47.2Bi2O3-15.4Ta2O5-29.3HfO2-8.1TiO2 glass (mol%) | r²SCAN+rVV10 (remark: a learned potential made the glass) | density: 8.589 g/cm³ | Young's modulus: 73.7 GPa | mean coordination of the cations: 5.63 | mean bond length: 2.189 Å | formation energy: -2.32 eV/atom
amorphous Hf45Y31La24 oxide | r²SCAN+rVV10 (remark: a learned potential made the glass) | density: 7.470 g/cm³ | Young's modulus: 129 GPa | mean coordination of the cations: 6.56 | mean bond length: 2.270 Å | formation energy: -3.80 eV/atom
amorphous Al55Y30Si9Hf6 oxide | r²SCAN+rVV10 (remark: a learned potential made the glass) | density: 4.278 g/cm³ | Young's modulus: 127 GPa | mean coordination of the cations: 5.19 | mean bond length: 2.007 Å | formation energy: -3.44 eV/atom
64SnO2-20SiO2-16ZnO glass (mol%) | r²SCAN+rVV10 (remark: a learned potential made the glass) | density: 5.607 g/cm³ | Young's modulus: 111 GPa | mean coordination of the cations: 5.30 | mean bond length: 1.992 Å | formation energy: -1.95 eV/atom
62.1SiO2-24.2Al2O3-13.7MgO glass (mol%) | r²SCAN+rVV10 (remark: a learned potential made the glass) | density: 2.594 g/cm³ | Young's modulus: 92.1 GPa | mean coordination of the cations: 4.22 | mean bond length: 1.745 Å | formation energy: -3.04 eV/atom
83.7HfO2-16.3Al2O3 glass (mol%) | r²SCAN+rVV10 (remark: a learned potential made the glass) | density: 8.180 g/cm³ | Young's modulus: 171 GPa | mean coordination of the cations: 6.07 | mean bond length: 2.049 Å | formation energy: -3.61 eV/atom
As31Ge26Ga12Se31 glass | r²SCAN+rVV10 (remark: a learned potential made the glass) | density: 4.816 g/cm³ | Young's modulus: 36.4 GPa | mean coordination: 3.18 | mean bond length: 2.462 Å | formation energy: -0.140 eV/atom
50.4In2O3-30.1WO3-19.5MgO glass (mol%) | r²SCAN+rVV10 (remark: a learned potential made the glass) | density: 6.668 g/cm³ | Young's modulus: 91.7 GPa | mean coordination of the cations: 5.54 | mean bond length: 2.089 Å | formation energy: -2.03 eV/atom